VNbO4 (Cmm2), (010) surface, 10.0 Å film by HISS → vacuum work function 6.72 eV